DFT results

* a single Pd adatom at a B step (with a triangular microfacet) of Al(111): transition-state theory on r2SCAN+rVV10 (remark: this method missed its lab check on barriers; the adatom is metastable, as it's lower once it enters or rearranges the surface; the prefactor is assumed, and may be tenfold off; only a scale, as the barrier is under 3 kT) per-path rate constant for interlayer exchange down the step at 25 °C 1.8e+11 s⁻¹, per-path rate constant for interlayer exchange down the step at 100 °C 2.8e+11 s⁻¹, per-path rate constant for interlayer exchange down the step at 250 °C 4.8e+11 s⁻¹, per-path rate constant for interlayer exchange down the step at 400 °C 6.5e+11 s⁻¹